First-principles data

We ran r2SCAN+rVV10 on Sn5Sb4Te (Immm) and found that its reflectivity for light of wavelength 450 nm is 82 %, its reflectivity for light of wavelength 550 nm is 79 %, its reflectivity for light of wavelength 633 nm is 77 % and its reflectivity for light of wavelength 650 nm is 77 %.
When CrNi12Ga3 (P4/mmm) is calculated with r²SCAN, the Ga 4p orbital occupancy per atom is 2.5 and the E$_{F}$-referenced center of mass of the occupied Ga 4p partial DOS is -4.40 eV.
When Zn$_{2}$SnSb$_{2}$ (I4cm, tetragonal) is calculated with r2SCAN+rVV10, the shortest Zn–Sb bond length is 2.60 Å and the shortest Sn–Sb bond length is 3.16 Å.
We ran r²SCAN on VWMo$_{6}$ (P4/mmm, tetragonal) and found that its formation energy from the elements is -0.1 eV/atom.
We ran r²SCAN on NiCu (P4/nmm, tetragonal) and found that its real part of the dielectric function at 633 nm is -14 and its absorptive part ε$_{2}$ of the complex permittivity for 633 nm light is 18.
When Rb$_{2}$AgEuF$_{6}$ (P$\bar{1}$, triclinic) is calculated with r²SCAN, the mean atoms-in-molecules (AIM) charge on Rb is 0.91 e, the mean atoms-in-molecules (AIM) charge on Ag is 0.83 e, the mean atoms-in-molecules (AIM) charge on Eu is 2.20 e and the mean atoms-in-molecules (AIM) charge on F is -0.81 e.
When TiV$_{2}$Ga (Cmcm, orthorhombic) is calculated with r²SCAN (remark: With all its spins parallel, the crystal lies 5.4 meV per spin above this order in r2SCAN, which is far less than in the model. So its spins don't follow the model, and none of these values can be relied on), the T$_{CW}$ is -45 K.
We ran r²SCAN on Ca$_{3}$CuAg$_{3}$ (C2/m, monoclinic) and found that its V$_{zz}$ at the Cu nucleus is 2.33 ×10²¹ V/m², its (V$_{xx}$ − V$_{yy}$)/V$_{zz}$ at the Cu site is 0.52, its abs(C$_{Q}$) for Cu is 12.4 MHz and its highest NQR transition frequency for Cu is 6.48 MHz.
When Eu$_{2}$NiH$_{6}$ (I4/mmm, tetragonal) is calculated with r²SCAN, the lightness in the CIE L*a*b* color space is 45, the CIE a* is -3, the CIELAB b* is -7 and the CIELAB chroma C* is 8.
When SrHf4S8 (R-3m) is calculated with r²SCAN, the formation energy from the elements is -1.9 eV/atom.
We ran r2SCAN+rVV10 on Cr$_{2}$ZrTe$_{4}$ (C2/m, monoclinic) and found that its Te 5p orbital occupancy per atom is 4.5 and its E$_{F}$-referenced center of mass of the occupied Te 5p partial DOS is -3.45 eV.
We ran r2SCAN+rVV10 on LaMg$_{2}$Bi$_{3}$ (Pmc2$_{1}$, orthorhombic) and found that its wavelength of the reflectance dip is 440 nm and its reflectance R(λ$_{dip}$) is 48 %.